Simulation summary

PET-MAD-S 1.6 (machine-learned potential) run on Ca4Pd2Au (R-3m) finished: minimum optical phonon frequency ω_min at the Γ point (imaginary modes negative) = 55.39 cm^-1
PET-MAD-S 1.6 (machine-learned potential) run on BeCdZnTe3 (P3m1) finished: minimum optical phonon frequency ω_min at the Γ point (imaginary modes negative) = 34.26 cm^-1
DFT-PBEsol run on Ti5Mn4Fe (P4/mmm) finished: minimum optical phonon frequency ω_min at the Γ point (imaginary modes negative) = 59.04 cm^-1
DFT-PBEsol run on Ti2WCu4Al (P2_1/m) finished: minimum optical phonon frequency ω_min at the Γ point (imaginary modes negative) = 79.35 cm^-1
DFT-PBEsol run on Y2Rh2In (Immm) finished: minimum optical phonon frequency ω_min at the Γ point (imaginary modes negative) = 84.29 cm^-1
DFT-PBEsol run on MgCd3S3Se (Cm) finished: minimum optical phonon frequency ω_min at the Γ point (imaginary modes negative) = 41.15 cm^-1
PET-MAD-S 1.6 (machine-learned potential) run on AuAgIn4 (P4/mmm) finished: minimum optical phonon frequency ω_min at the Γ point (imaginary modes negative) = 37.16 cm^-1
EAM (force field) run on TiPd5Cu2 (I4/mmm) finished: minimum optical phonon frequency ω_min at the Γ point (imaginary modes negative) = 95.97 cm^-1
DFT-PBEsol run on ordered W0.5Mo0.5Si (P4mm) finished: minimum optical phonon frequency ω_min at the Γ point (imaginary modes negative) = 198.3 cm^-1
rVV10 run on BaBi2F12 (P-1) finished: minimum optical phonon frequency ω_min at the Γ point (imaginary modes negative) = 50.31 cm^-1
DFT-PBEsol run on Sc3S2 (R-3m) finished: minimum optical phonon frequency ω_min at the Γ point (imaginary modes negative) = 134.0 cm^-1
PET-MAD-S 1.6 (machine-learned potential) run on Fr2AgAuCl6 (I4/mmm) finished: minimum optical phonon frequency ω_min at the Γ point (imaginary modes negative) = 47.04 cm^-1
MACE-MPA-0 (machine-learned potential) run on Nb2CrRu (P4/mmm) finished: minimum optical phonon frequency ω_min at the Γ point (imaginary modes negative) = 120.3 cm^-1
DFT-PBEsol run on La2Ni2Sn (P4/mbm) finished: minimum optical phonon frequency ω_min at the Γ point (imaginary modes negative) = 35.67 cm^-1
MEAM (force field) run on Mn3Ni (I4/mmm) finished: minimum optical phonon frequency ω_min at the Γ point (imaginary modes negative) = 164.5 cm^-1
PET-MAD-S 1.6 (machine-learned potential) run on ordered TaW4.5Mo0.5 (P-3m1) finished: minimum optical phonon frequency ω_min at the Γ point (imaginary modes negative) = 72.05 cm^-1
DFT-PBEsol run on SrRuFeO6 (P312) (remark: doubtful) finished: minimum optical phonon frequency ω_min at the Γ point (imaginary modes negative) = 122.2 cm^-1
PET-MAD-S 1.6 (machine-learned potential) run on ordered Hf0.5Ti0.5Pd2Al (P-6m2) finished: minimum optical phonon frequency ω_min at the Γ point (imaginary modes negative) = 71.13 cm^-1
DFT-PBEsol run on TiMo11 (Cmmm) finished: minimum optical phonon frequency ω_min at the Γ point (imaginary modes negative) = 147.5 cm^-1
PET-OMat-S (machine-learned potential) run on Pd3Ag8 (C2/m) finished: minimum optical phonon frequency ω_min at the Γ point (imaginary modes negative) = 53.42 cm^-1
DFT-PBEsol run on LaMoO4 (C2/c) finished: minimum optical phonon frequency ω_min at the Γ point (imaginary modes negative) = 105.1 cm^-1
SevenNet-0 (machine-learned potential) run on ZrCoSi3 (Cmmm) finished: minimum optical phonon frequency ω_min at the Γ point (imaginary modes negative) = 38.86 cm^-1
DFT-PBEsol run on NbFeNiGa (I-4m2) finished: minimum optical phonon frequency ω_min at the Γ point (imaginary modes negative) = 138.0 cm^-1
PET-OMat-S (machine-learned potential) run on Ag2CuSn (Pmmn) finished: minimum optical phonon frequency ω_min at the Γ point (imaginary modes negative) = 16.98 cm^-1